## TiRhAgSn (No. 216)
MS1 results
volume: 16.6 Å³/atom

## HCl (No. 62), under 1.5 GPa
hybrid DFT (HSE06) results
theoretical band gap: 7.33 eV

## C₂₀H₈N₂S₄ (No. 4), under 4.5 GPa
r2SCAN+D3(BJ) results
remark: without LO-TO splitting
top optical phonon: 3301 cm-1

## C10H22MgN4O16P4 (P-1), at 8 GPa
r2SCAN+D3(BJ) results
remark: doubtful
hole mass (harmonic mean over directions): 3.243 m_e

## ScAuLiAl (F-43m)
DFT (r2SCAN) results
elastic constant C44: 90.11 GPa
Poisson's ratio (Hill average): 0.236
longitudinal speed of sound in a polycrystal: 5.138 km/s
transverse speed of sound in a polycrystal: 3.020 km/s
elastic Debye temperature: 392.2 K

## ZrTaCSn (P3m1), P3m1 order with 33% unlike pairs
LAK results
remark: doubtful: it includes the strain energy of another functional's geometry
energy of formation: -0.53 eV/atom

## AlGeTe₃ (No. 162), using the InGeTe₃ cell parameters
hybrid DFT (HSE06) results
theoretical smallest direct gap: 1.513 eV

## Cs₄RhO₄ (No. 12)
N12 results
remark: doubtful
hole mass (harmonic mean over directions): 3.117 m_e

## Ta₂MoO₈ (No. 35)
PET-OMat-S (machine-learned potential) results
volume: 14.1 Å³/atom

## Sn₃Ge₁₂Si (No. 160)
hybrid DFT (HSE06) results
volume: 24.9 Å³/atom

## WOs3 (Pmmn)
DFT (r2SCAN) results
density: 21.66 g/cm³
mean distance to the nearest neighbour: 2.700 Å
lattice constant a: 4.378 Å
lattice constant b: 5.516 Å
lattice constant c: 4.790 Å
mean distance from the W site to its 12 nearest neighbours: 2.737 Å

## FeCo₄Pt₆Rh (No. 25)
DFT-LDA results
remark: doubtful: it includes the strain energy of another functional's geometry
energy of formation: -0.05 eV/atom

## Zr4Cd (C2/m)
DFT (r2SCAN) results
density of states within about 0.2 eV of the Fermi level: 0.980 states/eV per atom

## Zr₂N₂Te (No. 71)
DFT (r2SCAN) results
hole mass (harmonic mean over directions): 0.690 m_e
energy relative to the P63/mmc structure: 19.26 meV/atom

## HfTiSSe3 (Pm), +4.5% shear strain between [010] and [100]
HSE06+D3(BJ) results
theoretical smallest direct gap: 0.724 eV

## RuCoNiCu₂Al₅ (No. 38)
rev-vdW-DF2 results
net moment: 0.01 μB/atom

## RbTlF₂ (No. 38)
optB88-vdW results
remark: doubtful: it relaxed to a cell whose proportions differ from the given one's by over 8%
theoretical smallest direct gap: 3.114 eV

## SrCaCuP2 (Cmc21)
DFT (r2SCAN) results
volume: 22.6 Å³/atom

## KLiZnO2 (C2/m), +2.4% uniaxial strain along [001]
DFT (r2SCAN) results
energy relative to the unstrained cell: 2.304 meV/atom
uniaxial stress, positive in tension: 2.636 GPa

## BeCu2I4 (I-42m)
GFN1-xTB (tight binding) results
elastic Debye temperature: 179.1 K

## BaEuIrZn₆ (No. 156)
LDA+U results
density of states within about 0.2 eV of the Fermi level: 0.498 states/eV per atom
spin polarisation near the Fermi level: 3.45 %
largest spin moment on one atom: 6.737 μB

## Cd₂HgSSe₂ (No. 36)
hybrid DFT (HSE06) results
theoretical band gap: 1.17 eV

## In₂Al₆N₄Sb₃As (No. 8)
DFT-LDA results
density of states within about 0.4 eV of the Fermi level: 0.182 states/eV per atom

## In₃Te₂ (No. 166), under 1 GPa
DFT-LDA results
theoretical band gap: 0.00 eV